DFT results

At the DFT (PBEsol) level, Na2CoSnI6 in R3 shows a largest spin moment on one atom of 1.994 μB.

At the rVV10 level, HfNbSnS6 in R3 shows a volume of 22.9 Å³/atom.

According to MS1, In2YSi2 in I4/mmm has a volume of 22.5 Å³/atom.

At the rev-vdW-DF2 level, C4O6 in P2_1/c (pressure: 4 GPa) shows a calculated band gap of 3.79 eV.

According to r²SCAN+rVV10, PtPdSe4 in P2_1/c (+1.5% isotropic strain within the (001) plane) has a lattice constant a of 5.820 Å, a lattice constant b of 5.963 Å, a lattice constant c of 7.823 Å, a density of 7.553 g/cm³, a mean distance to the nearest neighbour of 2.428 Å and a shortest distance from Pd to its first shell of neighbours of 2.464 Å.

At the DFT (r2SCAN) level, SrS2 in C2/c shows a volume of 25.7 Å³/atom.

At the vdW-DF2 level, NaAgC2 in P4/mmm shows a formation energy of 0.04 eV/atom.

According to DFT (LDA), CuAu-ordered CuAlSe2 (+0.8% uniaxial strain parallel to [110]) has a calculated smallest direct gap of 0.989 eV. Experiment gives unstrained CuAlSe2 (chalcopyrite, I-42d) a band gap of 2.67 eV (298 K).

At the DFT (PBEsol) level, KAlF2Cl2 in P4/mmm shows a mean electron effective mass of 0.42 m_e.

According to PET-MAD-S 1.6 (machine-learned potential), BaAlInSe2Te2 in Ama2 has a volume of 34.3 Å³/atom.

According to DFT (PBEsol), La2Mn2O3Te2 in I4/mmm has a net magnetic moment of 0.00 μB/atom.

At the DFT (PBEsol) level, BeHg2Zn2Te5 in R3m (remark: without LO-TO splitting) shows a highest zone-center phonon frequency of 468 cm-1.

According to DFT (PBEsol), KLaO2 in R-3m has a lowest optical phonon at the zone centre (negative if imaginary) of 88.89 cm⁻¹, a mean lattice thermal conductivity at 300 K of 4.846 W/(m K), a lattice thermal conductivity across the c axis at 300 K of 6.032 W/(m K), a lattice thermal conductivity along the c axis at 300 K of 2.475 W/(m K) and a mean lattice thermal conductivity at 300 K with a single isotope of each element of 4.863 W/(m K).

According to hybrid DFT (HSE06), MgZr2Rh in P4mm (+1.5% uniaxial strain parallel to [110]) has a density of states within about 0.2 eV of the Fermi level of 0.378 states/eV per atom, a mean Fermi velocity of 4.904 10⁵ m/s, an energy relative to the unstrained cell of 1.909 meV/atom and a uniaxial stress, positive in tension of 1.951 GPa.

At the DFT (LDA) level, La3P2Se in C2/m shows a calculated band gap of 0.00 eV.

According to DFT (r2SCAN), Cd5S3SeTe in R3m has a lowest optical phonon at the zone centre (negative if imaginary) of 22.41 cm⁻¹, a mean lattice thermal conductivity at 300 K of 3.837 W/(m K), a lattice thermal conductivity across the c axis at 300 K of 4.484 W/(m K) and a mean lattice thermal conductivity at 300 K with a single isotope of each element of 3.916 W/(m K).

At the hybrid DFT (HSE06) level, NiPtCuAl in Pmmm shows an elastic Debye temperature of 394.7 K.

According to DFT (r2SCAN), NiAsSe in Pmn21 has a density of 6.874 g/cm³, a mean distance to the nearest neighbour of 2.384 Å, a lattice constant a of 3.655 Å, a lattice constant b of 4.839 Å, a lattice constant c of 5.808 Å and a mean distance from the As site to its 4 nearest neighbours of 2.412 Å. In experiments on NiAsSe (jolliffeite, Pa-3), the density is 7.1 g/cm³.

According to PBEsol+SOC, PtSeTe in C2/m has a density of states within about 0.2 eV of the Fermi level of 0.403 states/eV per atom.

According to rVV10, Ti3Se3S2Te in P1 (remark: without LO-TO splitting) has a highest zone-center phonon frequency of 321 cm-1.

At the hybrid DFT (HSE06) level, Mg3AuAg2 in P4/mmm shows a volume of 18.2 Å³/atom.

At the hybrid DFT (HSE06) level, Au2CuSb2Sn in R3m shows a calculated band gap of 0.00 eV.

At the BEEF-vdW level, CaCdGa3 in I-4m2 shows a volume of 22.4 Å³/atom.

According to hybrid DFT (HSE06), SrCa3Ag6Ge2 in R3m has a volume of 23.3 Å³/atom.

According to hybrid DFT (HSE06), NbWB2 in Pmc2_1 has a formation energy of -0.67 eV/atom.

According to r²SCAN+SOC, PdPt2Bi2 in R-3m (-1% isotropic strain within the (0001) plane) has a volume of 21.2 Å³/atom.

According to r²SCAN50, RbCdP in P63/mmc has a calculated smallest direct gap of 3.131 eV.

At the DFT (r2SCAN) level, CaNbVO6 in Cm shows a mean distance from V to its 5 nearest neighbours of 1.861 Å and a mean distance from Nb to its 5 nearest neighbours of 1.959 Å.

At the PET-MAD-S 1.6 (machine-learned potential) level, Y2CS in P63/mmc shows a formation energy of -1.56 eV/atom.

At the GAM level, AsTeCl in P6_3mc (remark: doubtful) shows a mean electronic relative permittivity of 10.98 and a long-wavelength refractive index (mean over directions) of 3.314.

At the MVS level, Ti3RhCo2 in P4/mmm shows a net magnetic moment of 0.39 μB/atom.

According to DFT (PBEsol), CaMgAgY in F-43m has an elastic constant C44 of 29.12 GPa, a Poisson's ratio (Hill average) of 0.301, a longitudinal speed of sound in a polycrystal of 4.104 km/s, a transverse speed of sound in a polycrystal of 2.191 km/s and an elastic Debye temperature of 248.3 K.